compound	space group	case	functional	remark	energy of the lowest plasmon for the best-conducting or the mean polarisation [eV]
Ru2Al3	I4/mmm	-	r2SCAN, for the best-conducting or the mean polarisation	-	1.34
NbPt2	Immm	-	r2SCAN, for the best-conducting or the mean polarisation	-	12.64
CaAuIn₂	Cmcm, no. 63	-	r2SCAN+rVV10, for the best-conducting or the mean polarisation	-	11.54
YNi₄B	P6/mmm, no. 191	-	r2SCAN, for the best-conducting or the mean polarisation	-	12.03
MoS₄ (molybdenum tetrasulfide)	R3̄, no. 148	-	r2SCAN, for the best-conducting or the mean polarisation	above a zero of ε1 at 0.63 eV that is too damped to count	7.13
IrI₄F₂	I4/mmm, no. 139	-	r2SCAN, for the best-conducting or the mean polarisation	-	4.41
ordered Ba₀.₅Sr₀.₅Bi₃	Fm3̄m, no. 225	-	r2SCAN+rVV10, for the best-conducting or the mean polarisation	-	10.72
LiSnSb₂	P4/mmm, no. 123	-	r2SCAN+rVV10, for the best-conducting or the mean polarisation	-	14.65
Pt₃Al₅Si	P3m1, no. 156	-	r2SCAN, for the best-conducting or the mean polarisation	above a zero of ε1 at 2.85 eV that is too damped to count	18.09
Lu₂NiSn₆	Cmmm, no. 65	-	r2SCAN+rVV10, for the best-conducting or the mean polarisation	-	14.46
purple plague (gold dialuminide)	-	-	r2SCAN, for the best-conducting or the mean polarisation	-	2.23
LiPd₄In₃	Im3̄m, no. 229	-	r2SCAN, for the best-conducting or the mean polarisation	above a zero of ε1 at 2.49 eV that is too damped to count	11.65
Zr₄RuPt	I422, no. 97	wavelength: 633, thickness: 10	r2SCAN, for the best-conducting or the mean polarisation	-	15.90
CaPt2Ga2	I4/mmm	wavelength: 633, thickness: 10	PBEsol, for the best-conducting or the mean polarisation	above a zero of ε1 at 4.72 eV that is too damped to count	13.35
KMoO3	Pm-3m	-	r2SCAN, for the best-conducting or the mean polarisation	-	2.15
SrMg₃Tl	P4/nmm, no. 129	-	r2SCAN, for the best-conducting or the mean polarisation	-	10.25